First-principles data

Within GGA-PBE, Pd4Au3Ag (space group C2/m, no. 12) (biaxial ε∥ = -1.5%, (100) plane) is found to have a longest distance from Pd to its first shell of neighbours of 2.909 Å and a strain normal to the (100) plane of 1.952 %.

Pt3Pd3GeSi2 (space group Amm2) (-2.4% biaxial strain in the (001) plane) was studied in GGA-PBEsol, where its longest distance from Pd to its first shell of neighbours equals 2.841 Å and its strain normal to the (001) plane equals 4.520 %.

PdNi3Si4 (space group Pm) (-0.75% biaxial strain in the (001) plane) was studied in GGA-PBEsol, where its longest distance from Pd to its first shell of neighbours equals 2.743 Å and its strain normal to the (001) plane equals 0.727 %.

Within GGA-PBEsol, PtPd2NiSi4 (space group Pm) (at 3 GPa) is found to have a longest distance from Pd to its first shell of neighbours of 2.827 Å and a change in volume of -1.602 %.

Within GGA-PBE, RuPdGe2 (space group P2_1, no. 4) (biaxial ε∥ = +2.4%, (001) plane) is found to have a longest distance from Pd to its first shell of neighbours of 3.124 Å and a strain normal to the (001) plane of -2.705 %.

Pd5Ge2Si3 (space group C2/m) (at 6 GPa) was studied in GGA-PBEsol, where its longest distance from Pd to its first shell of neighbours equals 2.897 Å and its change in volume equals -3.910 %.

FePtPdNi (space group Pmmm, no. 47) (biaxial ε∥ = -3.6%, (001) plane) was studied in GGA-PBE, where its longest distance from Pd to its first shell of neighbours equals 2.734 Å and its strain normal to the (001) plane equals 3.985 %.

PtPdSi2 (space group Pmn2_1, no. 31) (ε_[100] = +1.2%, uniaxial) was studied in GGA-PBEsol, where its longest distance from Pd to its first shell of neighbours equals 2.895 Å and its mean transverse strain equals -0.466 %.

PdCuAuSn (space group Pmm2, no. 25) (biaxial ε∥ = -3.6%, (100) plane) was studied in r²SCAN, where its longest distance from Pd to its first shell of neighbours equals 2.909 Å and its strain normal to the (100) plane equals 4.573 %.

PdNi3 (space group C2/m, no. 12) (ε_[001] = +1.6%, uniaxial) was studied in GGA-PBE, where its longest distance from Pd to its first shell of neighbours equals 2.730 Å and its mean transverse strain equals -0.586 %.

Within GGA-PBE, CoPdSi2 (space group P2_1, no. 4) (biaxial ε∥ = -0.5%, (001) plane) is found to have a longest distance from Pd to its first shell of neighbours of 2.886 Å and a strain normal to the (001) plane of 0.688 %.

Within GGA-PBEsol, Fe2Pt3PdNi2 (space group Pmm2) (-1.6% uniaxial strain along [001]) is found to have a longest distance from Pd to its first shell of neighbours of 2.735 Å and a mean transverse strain of 0.626 %.